Calculated properties

BaSiF₆ (space group R3̄m, rhombohedral), (112̄0) face, film thickness 14.4 Å by HSEsol+SOC (remark: doubtful: it includes the strain energy of another functional's geometry) → surface energy γ 0.29 J m-2
CsC₈ (space group P6/mmm, hexagonal), (101̄0) face, film thickness 8.6 Å by PET-OMat-S (machine-learned potential) → surface energy γ 2.38 J m-2
K2TlVSe4 (space group I-42m), (100) surface, 7.8 Å film by LDA (remark: doubtful: it includes the strain energy of another functional's geometry) → surface energy γ 0.26 J m-2
Cr₃Pd₂ (space group I4/mmm, tetragonal), (110) face, film thickness 5.9 Å by PBEsol (remark: doubtful) → surface energy γ 2.44 J m-2
BaPdGeSi₂ (space group I4mm, tetragonal), (100) face, film thickness 4.4 Å by HSE06 (remark: doubtful: it includes the strain energy of another functional's geometry) → surface energy γ 0.81 J m-2
Zr₄NbPd₃ (space group P4/mmm, tetragonal), (110) face, film thickness 9.6 Å by r2SCAN+D3(BJ) → surface energy γ 2.01 J m-2
CaHgBr2 (space group R-3m), (11-20) surface, 6.2 Å film by HSE06 → surface energy γ 0.19 J m-2
Sr₂Pt₂Al₃ (space group C2/m, monoclinic), (100) face, film thickness 9.7 Å by r2SCAN+SOC (remark: doubtful: it includes the strain energy of another functional's geometry) → surface energy γ 1.07 J m-2